Computed values

1. zinc-blende ZnSe (F-43m), vacancy of Se, net spin 0 μB at charge +2 and 1 μB at charge +1: HISS + one-dimensional multiphonon theory with HSE06 coupling (remark: one charge is never the lowest (negative U); one vibration describes it poorly; from an extrapolated curve; near or past the s-wave limit, so it only shows fast capture; such values missed their lab check badly, and real capture can be far faster) direct multiphonon electron capture cross-section at room temperature, charge state +2 4.9e-12 cm²
2. m-hafnium oxide, Oᵢ–Ti_Hf pair, charge +1, C1 symmetry, local vibrational mode: the only one, mainly a stretch of O-O: HSE06 at r2SCAN's lattice (remark: its lab check passed, but had no case like this) harmonic frequency 1100 cm-1
3. gaseous Sn(iPr)(NMe2), name: (dimethylamido)(isopropyl)tin: binary-encounter-Bethe (BEB) theory on Hartree-Fock orbitals with an ωB97M-V threshold (remark: this method missed its lab check) peak total electron-impact ionisation cross-section 20.4 Å²
4. a-InGaZnO (In:Ga:Zn = 2:1:3), O atom (bonded to 3 In and 1 Zn; 2.67 Å from the defect) at an O vacancy holding two H (charge +2; as one H on metal and a hydroxyl; the missing O was bonded to 3 In and 1 Zn; nearest metals In at 2.1 Å, In at 2.1 Å, Zn at 2.5 Å, In at 2.6 Å and Zn at 3.2 Å): LAK on r2SCAN geometries (remark: such values missed their lab check; a learned potential made the glass; the sign means little, as η is near 1) ¹⁷O quadrupolar coupling constant C_Q -2.58 MHz
5. CH₃NC(CH₃)NCH* dissociation to CH₃NC(CH₃)NC* + H* at the (0001) surface of cobalt: harmonic transition-state theory on rev-vdW-DF2 (remark: this method missed its lab check on barriers) log10 k_fwd (s⁻¹) at 200 °C 3.0, log10 k_fwd (s⁻¹) at 300 °C 4.6, log10 k_fwd (s⁻¹) at 400 °C 5.7, log10 of the reverse rate constant in s⁻¹ at 300 °C, per site at unit coverages 2.0
6. tetragonal (P42/nmc) ZrO2 with Sr on 3.12% of the cation sites, compensating vacancies on 1.56% of the O sites and uncompensated vacancies on 1.56% of the O sites, stress-free, one quasi-random Zr31SrO62 cell: HSE06 (remark: the same calculation in r2SCAN+rVV10 missed its lab check) mean static k value at fixed strain 61.5, smallest principal static relative permittivity, strain-clamped 21.7, intermediate principal value of the clamped static dielectric tensor 71.2, highest principal component of the static clamped-strain permittivity 91.8
7. the aqueous cleavage of the Si-Ge bond of SiH2(GeH3)-GeH3 (a cluster model of SiGe) by F⁻ with NH4⁺, 3 further explicit waters, etchant at 1 mol/L, its parts already together, associative path: ωB97M-V/SMD//B3LYP-D4 (remark: this method missed its lab check; the change with temperature is unreliable; ωB97M-V's barriers for Ge and SiGe are far above those from measured etch rates) Gibbs free energy of activation ΔG‡ at 80 °C for the greatest climb from the reactants or any previously reached minimum 95.9 kJ/mol, log10 of the pseudo-first-order Eyring rate constant per bond in s⁻¹ at 80 °C and 1 mol/L preassociated etchant -1.3
8. α-cristobalite SiO2(101) with 4.9 single silanols per nm², reaction O-H* + Ta(NtBu)(NMe2)3 → O-Ta(NtBu)(NMe2)2* + HNMe2 (first ligand exchange), 1.63 nm² cell: r2SCAN+rVV10 post-reaction bond distance R(Ta-O) of the newly formed bond 1.95 Å
9. amorphous In-Ga-Zn oxide (In:Ga:Zn = 5:1:6), O atom (bonded to 1 In and 3 Zn; 2.66 Å from the defect) at an O vacancy holding two H (charge +2; as one H on metal and a hydroxyl; the missing O was bonded to 1 In and 2 Zn; nearest metals Zn at 1.9 Å, Zn at 2.0 Å, In at 2.2 Å, Zn at 2.7 Å and Zn at 3.1 Å): r²SCAN (remark: such values missed their lab check; a learned potential made the glass) ¹⁷O quadrupolar coupling constant C_Q -2.05 MHz, electric-field-gradient (EFG) asymmetry η 0.11
10. the gas-phase protolysis Rh(MeCp)(chd) + HI → Rh(chd)I + MeCpH, MeCpH: 1-methylcyclopentadiene, chd: 1,3-cyclohexadiene: r2SCAN-D4//ωB97X-D3(BJ) (remark: the same calculation in ωB97M-V missed its lab check on activation energies; the saddle lies below the separated products) enthalpy barrier at 298 K with respect to the free reactants on the singlet potential energy surface 27.4 kJ/mol
11. alpha-alumina, Ge_Al–C_O pair, in its lowest form at each charge: DD-r2SCAN (remark: not checked against measurements) ΔV_rel (q = +1, EF = EV) 6.6 Å^3, relaxation volume for q = +1, EF at the CBM 14.6 Å^3
12. a-GaZnO (Ga:Zn = 5:1), O atom (bonded to 2 Ga and 1 Zn; 3.35 Å from the defect) at an O vacancy (charge +2; the missing O was bonded to 3 Ga; nearest metals Ga at 1.9 Å, Ga at 2.8 Å, Ga at 2.9 Å, Ga at 3.1 Å and Ga at 3.6 Å): HSE06 on r2SCAN geometries (remark: such values missed their lab check; a learned potential made the glass; includes a lasting rearrangement of the glass; the sign means little, as η is near 1) ¹⁷O quadrupolar coupling constant C_Q -5.96 MHz
13. Si2N2O, recoiling Si atom, sinoite structure, axes c < b < a, bonded to 3 N and 1 O, 200-atom cell at 0 K, kicked about 3° off the line of one of its bonds, towards that neighbour, 3° from pointing at a bonded neighbour, 97° from the c axis, on a line that passes 0.1 Å from the O atom 1.6 Å ahead: r2SCAN molecular dynamics (remark: this method missed its lab check in oxides) threshold displacement energy for any permanent damage 31.1 eV, Ed (Frenkel defect, not necessarily of the primary knock-on atom) 31.1 eV
14. clean β-Ga₂O₃(010) surface, C atom (in C4F5; bonded to 2 F and C, and to Ga of the surface) of reacted hexafluorobutadiene (split into F (on Ga) and C4F5 (on Ga and O)), coverage 0.73 per nm²: r2SCAN ΔSCF on r2SCAN+rVV10 geometries (remark: its lab check passed, but had no case like this; the surface is metastable, as it has a lower form; other products may be lower) C 1s BE (vs. E_vac of the adsorbate-free surface, one-point calibration to experiment) 293.87 eV
15. γ-InSe:Si (R3m) with 3.12% of In replaced by Si (5.3 × 10^20 cm^-3), bulk layered crystal, periodic array of neutral dopants, site beside 3 Se and 1 In (in its layer's upper half, along z), at the undoped r2SCAN+rVV10 lattice, site symmetry 3m, no spin-orbit coupling: HSE06 on r2SCAN+rVV10 geometries (remark: this method missed its lab check; another form is close in energy, and other methods may prefer it) calculated Δ(EC − EV) on doping for the host-like band edges -0.070 eV
16. gaseous Ge(dmae)2, name: bis(2-dimethylaminoethoxo)germanium: ωB97M-V//ωB97X-D3(BJ) (remark: the ion is at best metastable) Ge 4p contribution to the orbital occupied by the extra electron in the rearranged anion 86 %, O 2p contribution to the orbital occupied by the extra electron in the rearranged anion 7 %, RMS radius of the excess-electron orbital in the rearranged anion 2.1 Å